{"formula": "MoWCo4Ni2", "sg": "Cmmm", "xc": "EAM (force field)", "remark": "doubtful: it relaxed to a cell whose proportions differ from the given one's by over 8%", "volume [Å³/atom]": 12.1}
{"formula": "In2Ga6P7As", "sg": "#160", "case": "Hg incorporated on the Ga sublattice (Hg_{Ga}) (site 6 of 6), substituted fraction x = 1/18", "xc": "r²SCAN", "lattice constant a [Å]": 3.965, "lattice constant c [Å]": 77.83, "mean distance from the doped site to its 4 nearest neighbours [Å]": 2.525, "change in volume per atom [%]": 0.783}
{"formula": "Ti2Ag3(110)", "sg": "#129", "case": "film 7.1 angstroms in thickness", "xc": "r²SCAN", "surface energy [J/m2]": 1.39}
{"formula": "PdRuF6", "sg": "R-3", "case": "(10-10) surface, 4.3 Å film", "xc": "PBEsol", "mean distance to the nearest neighbour [Å]": 1.903, "distance between the film's outermost nuclei [Å]": 7.530, "shortest distance between two atoms [Å]": 1.825}